First-principles data

| Compound | Symmetry | System | Theory | Remark | Result |
|---|---|---|---|---|---|
| amorphous indium-gallium oxide (1:1 In:Ga) | - | O atom (bonded to 3 In and 1 Ga; 3.92 Å from the defect) at interstitial H (charge +1; as a hydroxyl; nearest metals Ga at 2.5 Å, Ga at 2.7 Å, In at 2.7 Å, In at 2.7 Å and Ga at 2.8 Å) | HSE06 on r²SCAN geometries | such values missed their lab check; a learned potential made the glass | quadrupole coupling C_Q of ¹⁷O -3.86 MHz |
| NH3 on beta-Si3N4 (0001) having 6.0 OH/nm² plus 6.0 NH/nm² | - | intact molecule, surface coverage 0.67 nm^-2 | rev-vdW-DF2//r²SCAN+rVV10 | not checked against measurements; the surface is metastable, as it has a lower form | adsorption energy (negative if bound) -0.66 eV |
| monoclinic HfO2 | P21/c | vacancy of O next to interstitial H, charge -2, spin 1/2, on the O site with 4 Hf at a mean 2.20 Å, about C1 symmetry, nucleus: O with 4 Hf at 2.06 to 2.31 Å and 1 H at 2.21 Å, 4.02 Å from the atom with the most spin | r²SCAN on HSE06 geometries | - | quadrupole coupling eQVzz/h of ¹⁷O -0.80 MHz; net spin on the atom (in its Voronoi cell) 0.040 electrons |
| monoclinic InGaZnO4 | P2/m | Sn–vacancy defect pair (Sn_Ga–v_Zn), Ga and Zn ordered in rows, charge 0, spin 1/2, about C1 symmetry, nucleus: Zn with 4 O at 1.96 to 2.01 Å, 4.4 Å from the atom with the most spin | HSE06 | this charge is never the stable one; the isotropic part lacks core polarization | isotropic ⁶⁷Zn hyperfine coupling a -2.47 MHz; axial ⁶⁷Zn hyperfine coupling b (A∥ = a + 2b) 0.37 MHz |
| Lu,Nb:HfO2, orthorhombic Pbcn, 3.12% Lu + 3.12% Nb on cation sites | - | fully relaxed, single Hf30LuNbO64 SQS | HSE06 on r²SCAN+rVV10 geometries | not checked against measurements | energy relative to the polar Pca21 phase -6.6 meV per formula unit |
| cubic CaF2 | - | B dopant on a Ca site (B_Ca) | r²SCAN with HSE06 band edges | a further charge may be stable; this method missed its lab check | highest stable charge 1 e; lowest stable charge -3 e |
| CH3CHCH2(ads) → CH3CHCH(ads) + H(ads) on Si-terminated NbSi2(10-12) | - | - | r²SCAN+rVV10//rev-vdW-DF2 | not checked against measurements | reaction energy (each species adsorbed separately) -0.25 eV |
| missing oxygen atom in amorphous In-Zn oxide with an In-to-Zn atomic ratio of 1:5 | - | sample #1, 150 atoms | HSE06 (relaxed in HSE06) + transition-state theory with r²SCAN prefactors | a learned potential made the glass; not checked against measurements; corrected for the glass's own relaxation | log10 of the defect's diffusivity in cm²/s (at 100 °C, Fermi level at the conduction band minimum, with trapping at charge 0) -16.1; log10 of the defect's diffusivity in cm²/s (at 200 °C, Fermi level at the conduction band minimum, with trapping at charge 0) -12.9; log10 of the defect's diffusivity in cm²/s (at 300 °C, Fermi level at the conduction band minimum, with trapping at charge 0) -10.7; log10 of the defect's diffusivity in cm²/s (at 400 °C, Fermi level at the conduction band minimum, with trapping at charge 0) -9.2 |
| bare MgO(100) | - | reaction Mg* + NbCl5(g) → [1 Nb in Mg's place, with 3 Cl adsorbed]* + MgCl2(g) at a top Mg atom (originally bonded to 5 O), 1.41 nm² cell | rev-vdW-DF2//r²SCAN+rVV10 | not checked against measurements | reaction energy of the conversion -1.20 eV |
| α-cristobalite SiO2(101) with 4.9 single silanols per nm² | - | reaction O-H* + MoO2Cl2 → O-MoO2Cl* + HCl at a full inhibitor layer of (dimethylamino)trimethylsilane (bound by SiMe3(NMe2) + H* → SiC3H9* + C2H7N; 2.5 per nm²), less one molecule per cell,, 1.63 nm² cell, gas at 10 Pa | transition-state theory on HSE06-D3(BJ)//r²SCAN+rVV10 | not checked against measurements; with estimated vibrations | Arrhenius activation energy of the reaction from the adsorbed state (400 °C) 0.85 eV; log10 of the rate constant of the reaction from the adsorbed state in s⁻¹ (400 °C) 6.8; log10 of the reverse rate constant in s⁻¹ (400 °C) 10.2; log10 of the reaction probability per collision (400 °C) -5.1 |
| gaseous Ru(PF3)4 | - | name: tetrakis(trifluorophosphine)ruthenium | binary-encounter-Bethe (BEB) theory on Hartree-Fock orbitals with an ωB97M-V threshold | not checked against measurements; Hartree-Fock's electronic state may differ from DFT's | peak total electron-impact ionization cross section 23.9 Å²; electron energy at the peak of the ionization cross section 112 eV |
| gas-phase reaction e + TeO2F → TeO2 + F⁺ + 2e | - | - | ωB97M-V//ωB97X-D3(BJ) | not checked against measurements; unsure, as CCSD(T) disagrees | thermochemical threshold energy at 0 K 20.01 eV |
| the reaction BHOC(CF3)(CHC(CF3)(O))* → hfac* + BH* on Ru(0001) | - | hfac: hexafluoroacetylacetonate | rev-vdW-DF2 | - | B-O distance in the transition state (breaking bond) 2.05 Å; magnitude of the transition state's imaginary frequency (rigid slab) 56 cm-1; net Bader charge on the adsorbate in the transition state -1.30 e; zero-point correction to the forward barrier -0.05 eV |
| O-site N dopant in amorphous InGaZnO (In/Ga/Zn = 5/1/6) | - | O site coordinated by two Zn (2.02, 2.24 Å) and two In (2.14, 2.36 Å) in the pristine host | HISS | a learned potential made the glass; not checked against measurements, and a related check on crystals missed; one site in one model | transition level below conduction band (+1/-1) 0.68 eV; transition level above valence band (+1/-1) 2.44 eV |
| Mn substituting for Al at the Σ5 (310)[001] symmetric tilt grain boundary in RhAl with the CsCl structure | - | A = 0.84 nm² per solute | r2SCAN | not checked against measurements | Rice-Wang change in the work of separation per solute atom (negative if embrittling) (solute at its most stable site on either fracture surface) 0.10 eV; change in the work of separation per area (solute at its most stable site on either fracture surface) 0.02 J/m²; free-surface segregation energy from a substitutional site in bulk RhAl (negative if bound) (solute at its most stable site on either fracture surface) 0.03 eV |
| (2×1)-reconstructed Si(100) surface with each dimer atom capped by a single H | - | gain peak (mostly the antisymmetric C-H stretch of CH3 bonded to Si) in the infrared difference spectrum (after less before, reacting groups only, field normal to the surface, 20 cm-1 line width) of the step Si-H* + SiMe3Cl → Si-SiMe3* + HCl, lateral cell size 1.2 nm² | r²SCAN+rVV10 | the product may have lower forms | harmonic wavenumber 3090 cm-1 |
| the gas-phase reaction Al(CH2CHCH2)(C2H5)2 → Al(C2H5)2 + CH2CHCH2 | - | - | RPBE//PBE0-D3(BJ) | not checked against measurements | reaction enthalpy at 298 K 228.3 kJ/mol |
| gas-phase electron-impact dissociative ionization e + SnFI → SnF⁺ + I + 2e | - | - | ωB97M-V//ωB97X-D3(BJ) | not checked against measurements | thermochemical threshold energy at 0 K 9.91 eV |
| fcc Cu(111) / L10 TiAl(101) junction | - | stacking from bottom to top, 18:7 coincidence cell, strain ≤ 1%, close-packed rows rotated by 19° from one crystal to the next | PBEsol + Landauer transport | the same calculation in r2SCAN missed its lab check on sharp joins of pure metals; an idealized interface; its magnetic state is unsure | specific resistance of one spin channel alone (spin up) 2.20 fΩ m²; specific resistance of one spin channel alone (spin down) 2.20 fΩ m² |
| hexagonal Co | P6_3/mmc | W_Co at the prismatic ⟨a⟩ edge dislocation, 1/3⟨11-20⟩(1-100) slip system, line direction ξ = [0001], 1 defect per 8.2 Å of line length | RPBE | - | distance from W to its nearest atom (in the bulk) 2.54 Å; Löwdin charge of W (in the bulk) -0.09 e; Hirshfeld moment of W (in the bulk) 0.62 μB |
| HfN(100) surface without adsorbates | - | recoil ejection of N from the surface, momentum imparted along the outward normal to the topmost atom, N, held to the surface by 5 N-Hf bonds, 0.82 nm² surface cell at 0 K | r²SCAN molecular dynamics | not checked against measurements | threshold recoil energy 8.93 eV; ratio of the threshold recoil energy to the frozen-atom removal energy 1.05 |
| dangling bond on a Si atom with two Si-Ge bonds and one Si-O bond near the interface of a HfO2/SiO2 gate stack on Si0.75Ge0.25(001) pseudomorphically strained to Si | - | 0.4 Å into the Si0.75Ge0.25 from interface 4, the lower (001) face of Si0.75Ge0.25 against SiO2, total charge +1, reaction: Si-H → bare Si + H in a nearby bond | HISS | one path at one site in one model; the same calculation in HSE06 missed its lab check | energy of the transition state relative to the neutral passivated site alone and a hole at the valence edge of Si0.75Ge0.25 2.95 eV; energy of the final state relative to the neutral passivated site alone and a hole at the valence edge of Si0.75Ge0.25 1.82 eV |
| C2H4(a) → CH2CH(a) + H(a) on the Rh(111) surface with a preadsorbed carbon density of 4.0 atoms/nm² | - | simulation cell of 1.01 nm² in the surface plane | optB88-vdW//rev-vdW-DF2 | the same calculation in rev-vdW-DF2 missed its lab check on clean surfaces' barriers | activation barrier from the adsorbed reactant 0.71 eV; reverse activation barrier from the separately adsorbed products 0.42 eV; energy of the transition state less that on the clean surface, both relative to the gas 0.27 eV |
| missing oxygen atom in amorphous In-Ga oxide with an In-to-Ga atomic ratio of 2:1 | - | sample average | DD-PBE0 + transition-state theory with r²SCAN prefactors | a learned potential made the glass; not checked against measurements | log10 of the defect's diffusivity in cm²/s (at 100 °C, Fermi level at the conduction band minimum, with trapping at charge 0) -19.0; log10 of the defect's diffusivity in cm²/s (at 200 °C, Fermi level at the conduction band minimum, with trapping at charge 0) -15.2; log10 of the defect's diffusivity in cm²/s (at 300 °C, Fermi level at the conduction band minimum, with trapping at charge 0) -12.7; log10 of the defect's diffusivity in cm²/s (at 400 °C, Fermi level at the conduction band minimum, with trapping at charge 0) -11.0 |
| CH3NCH2 adsorbed on the Ni/Si-terminated NiSi(111) surface | - | - | detailed balance with unit sticking on optB88-vdW//rev-vdW-DF2 | the same calculation in rev-vdW-DF2 missed its lab check on binding energies | log10 of the desorption rate constant in s⁻¹ (200 °C) -6.5; log10 of the desorption rate constant in s⁻¹ (300 °C) -2.2; log10 of the desorption rate constant in s⁻¹ (400 °C) 0.8 |
| unsupported (100) slab of rutile TiO2 (space group P42/mnm) containing 6 cation layers | - | 2×2 surface unit cell, area 54 Å², H2O adsorbed on both sides, 3 on each | one-shot HSE06 on r²SCAN+rVV10 orbitals and geometries | not checked against measurements; sensitive to the arrangement of H; one-shot gaps come out too wide in this compound; the k-mesh can miss a band edge | electron affinity (mean of both faces) 3.25 eV; computed band gap (counting any surface states) 4.13 eV |
| gas-phase reaction ZrI(OMe)3 → Zr(OMe)3 + I | - | - | a collision-limit estimate on CCSD(T)//PBE0-D3(BJ) | not checked against measurements | log10 of an upper bound on the high-pressure rate constant in s⁻¹ (200 °C) -22.1; log10 of an upper bound on the high-pressure rate constant in s⁻¹ (300 °C) -15.1; log10 of an upper bound on the high-pressure rate constant in s⁻¹ (400 °C) -10.2 |
| tetragonal MgIn | P4/mmm | crystal structure from r2SCAN | r²SCAN+SOC + Boltzmann transport with a constant mean free path | the same calculation in r2SCAN missed its lab check; the mean Hall coefficient's sign depends on the scattering that is assumed | ordinary weak-field Hall coefficient at 295 K (negative if electron-like) (field along a) -0.403 ×10⁻¹⁰ m³/C; ordinary weak-field Hall coefficient at 295 K (negative if electron-like) (field along c) 0.019 ×10⁻¹⁰ m³/C; ordinary weak-field Hall coefficient at 295 K (negative if electron-like) (averaged over directions) -0.262 ×10⁻¹⁰ m³/C |
| cubic Al | Fm-3m | brittle cleavage along a (111) sheet of Si solutes occupying Al lattice sites, Si at the cleaved surface after relaxation, Si areal density 3.63 nm⁻², i.e. 1 per 4 in-plane primitive cells, uncharged cell, interlayer spacing 2.30 Å at the cut | r2SCAN | - | Bader charge of Si -1.59 e; shortest Si-Al distance 2.715 Å; height of Si above the outermost host atom -0.16 Å |
| single Co adatom on TiN(111) with 1 ML of O occupying the sites of the next N layer | - | - | r²SCAN+rVV10 | an idealized termination | distance to the nearest O atom (at its lowest site) 1.96 Å; height above the clean surface's outermost atom (at its lowest site) 1.00 Å; Bader charge (at its lowest site) 0.96 e; magnitude of its Hirshfeld spin moment (at its lowest site) 2.04 μB |
| bare Ir(111) | - | reaction Ni(CO)4 → Ni(CO)3* + CO* (dissociative adsorption), 1.02 nm² cell | transition-state theory on rev-vdW-DF2//r²SCAN+rVV10 | r2SCAN+rVV10 missed its lab check on barriers | log10 of the rate constant of crossing the barrier in s⁻¹ (from the adsorbed state, 100 °C) 11.3; log10 of the rate constant of crossing the barrier in s⁻¹ (from the adsorbed state, 200 °C) 11.4; log10 of the rate constant of crossing the barrier in s⁻¹ (from the adsorbed state, 300 °C) 11.5; log10 of the rate constant of crossing the barrier in s⁻¹ (from the adsorbed state, 400 °C) 11.5 |
| a-In–Ga–Zn–O with cation ratio In:Ga:Zn = 4:2:3 | - | O atom (neighbours Ga at 1.93 Å (which has 5 O), Zn at 2.01 Å (4 O), In at 2.17 Å (6 O), In at 2.28 Å (5 O); 2.52 Å from the defect) at an O vacancy holding two H (charge 0; as two H on metals; the missing O was bonded to 3 In and 1 Zn; nearest metals Zn at 2.1 Å, In at 2.2 Å, In at 2.3 Å, In at 2.5 Å and Zn at 3.1 Å) | LAK ΔSCF on r²SCAN geometries | not checked against measurements; a learned potential made the glass | core-level O 1s binding-energy shift (relative to its element's mean in the defect-free film) -0.23 eV |